Computed values

Calculations on the gas-phase dissociation CF2=CFCH=CH2 → CH2CHCCF2 + F (parent molecule: 1,1,2-trifluoro-1,3-butadiene) with B2GP-PLYP-D3(BJ)//ωB97X-D3(BJ) (remark: not checked against measurements) yield a bond dissociation energy at 0 K of 4.80 eV.
Calculations on the gas-phase dissociation ZrMeCl3 → ZrMeCl2 + Cl with ωB97M-V//ωB97X-D3(BJ) (remark: not checked against measurements) yield a bond dissociation energy at 0 K of 5.10 eV.
Calculations on the vapor-phase elimination of atomic Br from ReBr$_{4}$ to give ReBr$_{3}$ with ωB97M-V//ωB97X-D3(BJ) (remark: not checked against measurements) yield a bond dissociation energy at 0 K of 2.54 eV.
Calculations on the gas-phase dissociation WF2Cl4 → WF2Cl3 + Cl with ωB97M-V//ωB97X-D3(BJ) (remark: not checked against measurements) yield a bond dissociation energy at 0 K of 2.19 eV.
With ωB97M-V//ωB97X-D3(BJ), we obtain for the gas-phase dissociation InMe(nBu) → In(nBu) + CH3 (remark: not checked against measurements) a bond dissociation energy at 0 K of 1.18 eV.
With r2SCAN-D4//ωB97X-D3(BJ), we obtain for the gas-phase dissociation HfCpF → HfCp + F (remark: not checked against measurements) a bond dissociation energy at 0 K of 7.02 eV.
Calculations on the gas-phase dissociation HfCl(NH3) → Hf(NH3) + Cl with CCSD(T)//ωB97X-D3(BJ) (remark: not checked against measurements) yield a bond dissociation energy at 0 K of 5.59 eV.
Calculations on the gas-phase dissociation GeMe3Br → GeMe3 + Br with CCSD(T)//ωB97X-D3(BJ) (remark: not checked against measurements) yield a bond dissociation energy at 0 K of 3.88 eV.
Calculations on the gas-phase dissociation B(tBu)Cl2 → BCl2 + tBu with ωB97M-V//ωB97X-D3(BJ) (remark: not checked against measurements) yield a bond dissociation energy at 0 K of 4.19 eV.
Calculations on the reaction IrCl(CO)$_{2}$(g) → IrCl(CO)(g) + CO(g) with ωB97M-V//ωB97X-D3(BJ) (remark: not checked against measurements; includes a large, rough spin-orbit shift) yield a bond dissociation energy at 0 K of 2.24 eV.
With PBE0-D3(BJ)//ωB97X-D3(BJ), we obtain for the gas-phase dissociation Mo(NtBu)2Cl → Mo(NtBu)Cl + NtBu (remark: not checked against measurements) a bond dissociation energy at 0 K of 4.28 eV.
With r2SCAN-D4//ωB97X-D3(BJ), we obtain for the gas-phase dissociation Ir(C2H4)(CO) → Ir(C2H4) + CO (remark: not checked against measurements) a bond dissociation energy at 0 K of 2.71 eV.
With ωB97M-V//ωB97X-D3(BJ), we obtain for the vapor-phase elimination of atomic F from GaF$_{2}$I to give GaFI (remark: not checked against measurements) a bond dissociation energy at 0 K of 5.04 eV.
Calculations on the vapor-phase elimination of atomic H from IrH(PF$_{3}$)$_{2}$ to give Ir(PF$_{3}$)$_{2}$ with ωB97M-V//ωB97X-D3(BJ) (remark: not checked against measurements) yield a bond dissociation energy at 0 K of 3.25 eV.
Calculations on the gas-phase dissociation ReO3Me → ReO3 + CH3 with r2SCAN-D4//ωB97X-D3(BJ) (remark: not checked against measurements) yield a bond dissociation energy at 0 K of 3.40 eV.
Calculations on the vapor-phase elimination of atomic I from InClI to give InCl with CCSD(T)//ωB97X-D3(BJ) (remark: not checked against measurements) yield a bond dissociation energy at 0 K of 0.73 eV.
With B2GP-PLYP-D3(BJ)//ωB97X-D3(BJ), we obtain for the gas-phase dissociation Ni(MeCp)(allyl) → Ni(MeCp) + allyl (remark: not checked against measurements) a bond dissociation energy at 0 K of 3.47 eV.
Calculations on the reaction RuCl(CO)$_{4}$(g) → RuCl(CO)$_{3}$(g) + CO(g) with r2SCAN-D4//ωB97X-D3(BJ) (remark: not checked against measurements) yield a bond dissociation energy at 0 K of 1.28 eV.
Calculations on the gas-phase dissociation acnac → CH3C(O)CHC(CH3)N + CH3 (parent molecule: the neutral radical of the 4-methylamino-3-penten-2-onato ligand) with ωB97M-V//ωB97X-D3(BJ) (remark: not checked against measurements) yield a bond dissociation energy at 0 K of 3.06 eV.
Calculations on the vapor-phase elimination of atomic H from TaH$_{2}$F$_{2}$ to give TaHF$_{2}$ with CCSD(T)//ωB97X-D3(BJ) (remark: not checked against measurements; a ground state's spin is unsure) yield a bond dissociation energy at 0 K of 3.04 eV.
With ωB97M-V//ωB97X-D3(BJ), we obtain for the gas-phase dissociation GeH2(tBu) → GeH(tBu) + H (remark: not checked against measurements) a bond dissociation energy at 0 K of 2.36 eV.
Calculations on the vapor-phase elimination of atomic H from SnHF$_{2}$ to give SnF$_{2}$ with B2GP-PLYP-D3(BJ)//ωB97X-D3(BJ) (remark: not checked against measurements) yield a bond dissociation energy at 0 K of 0.68 eV.
Calculations on the gas-phase dissociation Pd(acac)2 → Pd(acac) + acac (acac: acetylacetonato) with PBE0-D3(BJ)//ωB97X-D3(BJ) (remark: not checked against measurements) yield a bond dissociation energy at 0 K of 3.44 eV.
With B2GP-PLYP-D3(BJ)//ωB97X-D3(BJ), we obtain for the gas-phase dissociation BH(NHMe)2 → B(NHMe)2 + H (remark: not checked against measurements) a bond dissociation energy at 0 K of 4.51 eV.